RuCoAl2 (P4/mmm) (under uniaxial strain of -1% in the [110] direction) was studied in GGA-PBEsol, where its unit-cell edge length a equals 4.085 Å, its c-axis lattice parameter equals 2.958 Å, its density equals 7.198 g/cm³, its mean nearest-neighbour distance equals 2.522 Å, its shortest Al–neighbor distance in the first coordination shell equals 2.522 Å and its longest Al–neighbour distance in the first coordination sphere equals 2.522 Å. Within GGA-PBEsol, cubic Ca2Sn is found to have an enthalpy of formation of -0.64 eV atom⁻¹. Within GGA-PBE, TiVZn6 (P4/mmm) (ε = +1.5% along [110], all other strain components zero) is found to have a mean nearest-neighbour distance of 2.721 Å, a shortest V–neighbor distance in the first coordination shell of 2.715 Å and a longest V–neighbour distance in the first coordination sphere of 2.781 Å. Nb2GeSn (P-6m2) was studied in GGA-PBE (remark: without LO-TO splitting), where its highest phonon wavenumber at q = 0 (without LO–TO splitting) equals 288 cm⁻¹.